| compound | space group | system | method | separation of the titanium–silicon neighbours most extended by the load when sheared to 0% strain [Å] | separation of the titanium–silicon neighbours most extended by the load when sheared to 1.4% strain [Å] | separation of the titanium–silicon neighbours most extended by the load when sheared to 3.5% strain [Å] | separation of the titanium–silicon neighbours most extended by the load when sheared to 7% strain [Å] | separation of the titanium–silicon neighbours most extended by the load when sheared to 10.5% strain [Å] | separation of the titanium–silicon neighbours most extended by the load when sheared to 14% strain [Å] |
|---|---|---|---|---|---|---|---|---|---|
| orthorhombic Si$_{2}$Ti | Cmcm | C49 structure, axes a < c < b, shear on (010) along [100], all other stresses relaxed | DFT-r2SCAN | 2.658 | 2.676 | 2.705 | 2.758 | 2.817 | 2.883 |